Formula	Symmetry	Theory	Depth of the opposite-spin VBM below the overall VBM [eV]	Energy of the other spin channel's band edge above the conduction band minimum [eV]
YVSbO₆	No. 9	r2SCAN+U	1.41	0.66
K₂Cr₂PuS₆	No. 12	r2SCAN	0.67	1.23
Li2V3Si3O10	C2/c	r2SCAN+U	0.01	0.22
TlNpS₂F	No. 11	r2SCAN+rVV10	0.46	0.80
Pb2Cu3O2(NO3)2(SeO3)2	Cmc21	r2SCAN+U+rVV10	0.28	1.41
Ba₃CoO₄	No. 15	r2SCAN+U	0.16	0.08
C₂₀H₁₆Br₂CuN₈S₂	No. 2	r2SCAN+rVV10	0.35	1.62
CsRbNbCl₆	No. 163	r2SCAN+rVV10	2.47	0.43
Ag₂Cu(NO₃)₄	No. 2	r2SCAN	0.19	1.54
LaPdCrO₆	No. 163	r2SCAN	0.46	1.04
Rb₄YNp₃S₈	No. 166	r2SCAN+rVV10	2.18	0.36
SrEuVO2Br2	I4mm	r2SCAN+U	0.34	0.24
Ca₃Fe₂Ga₂O₁₀	No. 7	r2SCAN+U	0.36	1.05
YbCo₄O₈	No. 12	r2SCAN+U	0.02	1.08
Cs2AcPu2O7	I4/mmm	r2SCAN+U	1.33	1.64
Li₄Co₃Mn(PO₄)₄	No. 6	r2SCAN+U	0.49	0.06
Na₂CmF₆	No. 147	r2SCAN	0.73	3.07
MnGe₂F₆	No. 15	r2SCAN+U	0.58	0.19
Na4La3NpTe8	R-3m	r2SCAN+rVV10	0.62	0.14
RbK₂NpCl₆	No. 14	r2SCAN+U	2.38	0.74
NpV₂PoO₈	No. 8	r2SCAN+U	3.10	0.23
K₄La₃NpTe₈	No. 166	r2SCAN+rVV10	0.63	0.13
NaGdCr₂O₈	No. 119	r2SCAN	0.01	0.08
Ag₂MnAuCl₈	No. 2	r2SCAN+U	0.10	0.32